{"formula": "clean (0001) surface of ruthenium", "case": "reaction [C4H10O3Si]H* + HfCp(NMe2)3 → [C4H10O3Si]Hf(C5H5)(NMe2)2* + HNMe2 (HfCp(NMe2)3 = (cyclopentadienyl)tris(dimethylamido)hafnium) at a full inhibitor layer of butyltrihydroxysilane (bound by Si(nBu)(OH)3 → SiC4H11O3* + ½ H2; 5.1 per nm²), less one molecule per cell,, A = 1.57 nm², P = 10 Pa", "xc": "transition-state theory on r2SCAN+rVV10", "remark": "not checked against measurements; a product has no bond to the surface, and might desorb; an unconfirmed saddle; the reference layer relaxed to a lower form; with estimated vibrations", "common logarithm of the rate coefficient for the reverse process (per second) at 250 °C": 6.7}
{"formula": "amorphous TiO2 (4.1 OH per nm²) that has undergone O-H* + MoO2Br2 → O-MoO2Br* + HBr", "case": "H2 adsorbed, A = 1.46 nm², P = 10 Pa", "xc": "transition-state theory on rev-vdW-DF2//r2SCAN+rVV10", "remark": "not checked against measurements; one patch of a glass that a learned potential made; the precursor's own reaction is doubtful", "log10 of the fractional coverage of physisorbed or chemisorbed intact molecules in equilibrium with the gas at 250 °C, not counting reactions": -7.4}
{"formula": "amorphous HfO2 surface with an OH density of 6.7 nm⁻²", "case": "reaction O-H* + HfCl4 → O-HfCl3* + HCl at a full inhibitor layer of FC6H4NH2 (bound by FC6H4NH2 + OH* → C6H5NF* + H2O; 3.3 per nm²), A = 1.19 nm², P = 10 Pa", "xc": "transition-state theory on rev-vdW-DF2//r2SCAN+rVV10", "remark": "not checked against measurements; from a constrained structure, not a true saddle; one patch of a glass that a learned potential made; the top may be a constrained point on the way into the layer; with estimated vibrations", "log10(net TOF / s⁻¹) at 150 °C, without competing reactions": 1.1, "log10(net TOF / s⁻¹) at 250 °C, without competing reactions": 0.7, "log10(net TOF / s⁻¹) at 350 °C, without competing reactions": 0.6}
{"formula": "wurtzite CoO(0001) with 5.7 bridging OH per nm² (a model of cobalt's native oxide)", "case": "reaction [C2H5O]* + Hf(NMe2)4 → NMe2* + [C2H5O]Hf(NMe2)3 (Hf(NMe2)4 = tetrakis(dimethylamido)hafnium) at a full inhibitor layer of ethanol (bound by EtOH + OH* → C2H5O* + H2O; 5.7 per nm²), 1.40 nm² cell, gas at 10 Pa", "xc": "transition-state theory on HSE06-D3(BJ)//r2SCAN+rVV10", "remark": "not checked against measurements; an unconfirmed saddle; other bonds change too; with estimated vibrations", "common logarithm of the rate coefficient for the reverse process (per second) at 250 °C": -2.8}
{"formula": "bare Cu(111)", "case": "reaction Hf(NMe2)4 → C8H23HfN4* + H* (by C-H scission; Hf(NMe2)4 = tetrakis(dimethylamido)hafnium) at a full inhibitor layer of octylphosphonic acid (bound by OctPO3H2 → PC8H18O3* + ½ H2; 5.4 per nm²), 1.48 nm² cell, gas at 10 Pa", "xc": "transition-state theory on optB88-vdW//r2SCAN+rVV10", "remark": "not checked against measurements; a structure isn't fully relaxed; a surface atom is drawn up, over an unknown barrier; from a constrained structure, not a true saddle; its electronic state is in doubt; the inhibitors move aside, over an unknown barrier; with estimated vibrations", "lg(k/s⁻¹) for the reaction starting from the adsorbed state, 250 °C": -37.8}
{"formula": "clean TiN(100)", "case": "reaction Ru(cymene)(chd) → Ru(cymene)* + chd* (Ru(cymene)(chd) = (1,3-cyclohexadiene)(p-cymene)ruthenium) at a full inhibitor layer of acetic acid (bound by AcOH → C2H3O2* + ½ H2; 5.6 per nm²), less one molecule per cell,, A = 1.78 nm², P = 10 Pa", "xc": "transition-state theory on rev-vdW-DF2//r2SCAN+rVV10", "remark": "not checked against measurements; from a constrained structure, not a true saddle; with estimated vibrations", "lg(k/s⁻¹) for the reaction starting from the adsorbed state, 250 °C": -40.0}
{"formula": "OH-terminated a-WO3 (4.1 OH/nm²) as a model for tungsten native oxide", "case": "reaction O-H* + MoO2Cl2 → O-MoO2Cl* + HCl at a full inhibitor layer of trimethoxy(propyl)silane (bound by Si(nPr)(OMe)3 + H* → SiC5H13O2* + CH4O; 2.0 per nm²), A = 1.46 nm², P = 10 Pa", "xc": "transition-state theory on HSE06-D3(BJ)//r2SCAN+rVV10", "remark": "not checked against measurements; a product has no bond to the surface, and might desorb; a surface atom is drawn up, over an unknown barrier; from a constrained structure, not a true saddle; one patch of a glass that a learned potential made; the separated products may be too high; with estimated vibrations", "log10(net TOF / s⁻¹) at 250 °C, without competing reactions": -3.5, "log10(net TOF / s⁻¹) at 400 °C, without competing reactions": -2.9, "log10(net TOF / s⁻¹) at 550 °C, without competing reactions": -2.5}
{"formula": "amorphous RuO2 film on Ru(0001) bearing 3.8 OH/nm² (model of the native oxide on Ru)", "case": "reaction [C4H9S]* + HfCl4 → Cl* + [C4H9S]HfCl3 at a full inhibitor layer of butanethiol (bound by BuSH + OH* → C4H9S* + H2O; 3.8 per nm²), less one molecule per cell,, A = 1.57 nm², P = 10 Pa", "xc": "transition-state theory on optB88-vdW//r2SCAN+rVV10", "remark": "not checked against measurements; from a constrained structure, not a true saddle; its electronic state is in doubt; one patch of a glass that a learned potential made; the reference layer relaxed to a lower form; with estimated vibrations", "lg(k/s⁻¹) for the reaction starting from the adsorbed state, 250 °C": 7.9}
{"formula": "clean (001) surface of C54-type TiSi2", "case": "reaction MoO2Cl2 → MoO2Cl* + Cl* at a full inhibitor layer of bis(dimethylamino)dimethylsilane (bound by SiMe2(NMe2)2 → SiC4H12N* + C2H6N*; 1.3 per nm²), lateral cell area: 1.57 nm²", "xc": "rev-vdW-DF2//r2SCAN+rVV10", "remark": "not checked against measurements; the slab has a lower form", "energy of the adsorbed products relative to the separated reactants [eV]": -5.19}
{"formula": "a-MoO3 surface (4.1 OH nm⁻²) representing the native oxide of molybdenum", "case": "reaction C2H3O2* + H2 → AcOH + H* at a full inhibitor layer of acetic acid (bound by AcOH + OH* → C2H3O2* + H2O; 4.1 per nm²), A = 1.46 nm², P = 10 Pa", "xc": "transition-state theory on optB88-vdW//r2SCAN+rVV10", "remark": "r2SCAN+rVV10 missed its lab check on layers' densities and losses; an upper limit; from a constrained structure, not a true saddle; one patch of a glass that a learned potential made; the reference surface relaxed to a lower form; with estimated vibrations", "activation energy of the reaction from the adsorbed state, from the local Arrhenius slope at 250 °C [eV]": 1.45, "lg(k/s⁻¹) for the reaction starting from the adsorbed state, 250 °C": -2.3, "log10 of the reactive uptake coefficient at 250 °C": -15.0}
{"formula": "Si(100)-(2×1), with one NH2 and one H on each dimer, and every NH2 on the same side of the row", "case": "reaction Si-H* + Ru(tmm)(CO)3 → Si-Ru(CO)3(tmm·H)* (Ru(tmm)(CO)3 = tricarbonyl(trimethylenemethane)ruthenium), 1.18 nm² cell, gas at 10 Pa", "xc": "transition-state theory on HSE06-D3(BJ)//r2SCAN+rVV10", "remark": "r2SCAN+rVV10 missed its lab check on sticking probabilities; from a constrained structure, not a true saddle; the product can fall back, so it assumes a further step that takes 1 s; with estimated vibrations", "log10(net TOF / s⁻¹) at 150 °C, without competing reactions": -15.4, "log10(net TOF / s⁻¹) at 250 °C, without competing reactions": -12.7, "log10(net TOF / s⁻¹) at 350 °C, without competing reactions": -10.8, "log10(net TOF / s⁻¹) at 450 °C, without competing reactions": -9.9}
{"formula": "bare Mo(110)", "case": "reaction AlCl3 → AlCl2* + Cl* at a full inhibitor layer of (dimethylamino)trimethylsilane (bound by SiMe3(NMe2) → SiC5H14N* + ½ H2; 2.0 per nm²), 1.54 nm² cell", "xc": "rev-vdW-DF2//r2SCAN+rVV10", "remark": "not checked against measurements; other bonds change too; the inhibitors move aside, over an unknown barrier", "energy of the adsorbed products relative to the separated reactants [eV]": -2.80}
{"formula": "α-cristobalite SiO2(101) with 4.9 single silanols per nm²", "case": "reaction O-H* + HfCl4 → O-HfCl3* + HCl at a full inhibitor layer of (dimethylamino)trimethylsilane (bound by SiMe3(NMe2) + H* → SiC3H9* + C2H7N; 2.5 per nm²), 1.63 nm² cell", "xc": "optB88-vdW//r2SCAN+rVV10", "remark": "not checked against measurements; from a constrained structure, not a true saddle; the true top may be higher", "transition-state energy relative to the separated reactants [eV]": 0.34, "transition-state destabilization by the inhibitor (positive if raised), inhibited minus uninhibited surface at their respective best sites [eV]": 1.14}
{"formula": "bare NiAl(110)", "case": "reaction MoO2Cl2 → MoOCl2* + O* at a full inhibitor layer of butanethiol (bound by BuSH → C4H9S* + ½ H2; 6.5 per nm²), less one molecule per cell,, 0.92 nm² cell", "xc": "rev-vdW-DF2//r2SCAN+rVV10", "remark": "not checked against measurements; the inhibitors move aside, over an unknown barrier; the reference layer relaxed to a lower form", "energy of the adsorbed products relative to the separated reactants [eV]": -2.13}
{"formula": "a-Si3N4 with an areal density of 4.3 per nm² for NH2 and 4.3 per nm² for NH", "case": "reaction N-H* + Ru(EtCp)2 → N-Ru(EtCp)* + EtCpH (Ru(EtCp)2 = bis(ethylcyclopentadienyl)ruthenium) at a full inhibitor layer of phenol (bound by phenol → C6H5O* + H*; 1.7 per nm²), lateral cell area: 1.16 nm²", "xc": "ωB97M-V//r2SCAN+rVV10", "remark": "not checked against measurements; its edge-sharing tetrahedra may be unusually reactive; one patch of a glass that a learned potential made; the slab has a lower form", "transition-state energy relative to the separated reactants [eV]": 2.08, "activation energy from the adsorbed state [eV]": 3.29, "transition-state destabilization by the inhibitor (positive if raised), inhibited minus uninhibited surface at their respective best sites [eV]": 0.10, "energy of the adsorbed products relative to the separated reactants [eV]": 1.22, "net reaction energy with reactants and products at infinite separation [eV]": 1.94}
{"formula": "bare W(110)", "case": "reaction [C4H9S]* + AlCl3 → Cl* + [C4H9S]AlCl2* at a full inhibitor layer of butanethiol (bound by BuSH → C4H9S* + ½ H2; 6.1 per nm²), less one molecule per cell,, 1.48 nm² cell", "xc": "r2SCAN+rVV10", "remark": "not checked against measurements; the reference layer relaxed to a lower form; the top may be a constrained point on the way into the layer", "transition-state energy relative to the separated reactants [eV]": -0.04}
{"formula": "clean (111) surface of rhodium", "case": "reaction MoO2Cl2 → MoOCl2* + O* at a full inhibitor layer of butanethiol (bound by BuSH → C4H9S* + ½ H2; 7.0 per nm²), less one molecule per cell,, lateral cell area: 0.99 nm²", "xc": "optB88-vdW//r2SCAN+rVV10", "remark": "not checked against measurements; its electronic state is in doubt; r2SCAN+rVV10's magnetism here may be an artefact; the reference layer relaxed to a lower form", "energy of the adsorbed products relative to the separated reactants [eV]": 0.96}
{"formula": "bare Ir(111)", "case": "bis(ethylcyclopentadienyl)ruthenium adsorbed on a full inhibitor layer of aniline (bound by aniline → aniline*; 1.3 per nm²), less one molecule per cell,, 1.59 nm² cell", "xc": "transition-state theory on optB88-vdW//r2SCAN+rVV10", "remark": "not checked against measurements; with estimated vibrations", "Arrhenius E_des for intact molecular desorption at 250 °C [eV]": 1.20, "log10(k_des/s⁻¹) for molecular desorption at 150 °C": 3.9, "log10(k_des/s⁻¹) for molecular desorption at 250 °C": 6.7, "log10(k_des/s⁻¹) for molecular desorption at 350 °C": 8.5}
{"formula": "hydroxylated hexagonal La2O3(0001), with 10.0 OH per nm²", "case": "(cyclopentadienyl)tris(dimethylamido)hafnium adsorbed, 1.20 nm² cell", "xc": "transition-state theory on rev-vdW-DF2//r2SCAN+rVV10", "remark": "not checked against measurements; includes a rearrangement of the surface; the slab has a lower form; the surface has many forms, and lower ones may exist", "log10(k_des/s⁻¹) for molecular desorption at 150 °C": 11.9}
{"formula": "Ge(100)-(2×1):H with one H per dimer atom", "case": "reaction Ge-H* + MoO2Cl2 → Ge-Cl* + MoHO2Cl, A = 1.28 nm², P = 10 Pa", "xc": "transition-state theory on HSE06-D3(BJ)//r2SCAN+rVV10", "remark": "r2SCAN+rVV10 missed its lab check on sticking probabilities", "activation energy of the reaction from the adsorbed state, from the local Arrhenius slope at 250 °C [eV]": 0.82, "lg(k/s⁻¹) for the reaction starting from the adsorbed state, 250 °C": 4.3, "common logarithm of the rate coefficient for the reverse process (per second) at 250 °C": 9.6, "log10 of the reactive uptake coefficient at 250 °C": -6.7}
{"formula": "bare TaN(100), cubic phase, distorted", "case": "reaction Hf(NEtMe)4 → C12H31HfN4* + H* (by C-H scission, with the H going to the surface's N; Hf(NEtMe)4 = tetrakis(ethylmethylamido)hafnium), lateral cell area: 1.54 nm²", "xc": "optB88-vdW//r2SCAN+rVV10", "remark": "not checked against measurements; a structure isn't fully relaxed; its electronic state is in doubt; the ideal slab's distortion is peculiar to this cell", "annealed-surface reaction energy, separated reactants to adsorbed products [eV]": -3.90}
{"formula": "Cu2O(100) with 5.6 bridging OH per nm² (a model of copper's native oxide), carrying the product of O-H* + Ru(EtCp)(NC4H4) → O-Ru(EtCp)* + pyrrole", "case": "H2 adsorbed, lateral cell area: 1.43 nm²", "xc": "rev-vdW-DF2//r2SCAN+rVV10", "remark": "not checked against measurements; the precursor's own reaction is doubtful", "energy of molecular adsorption, with negative values meaning bound [eV]": -0.10}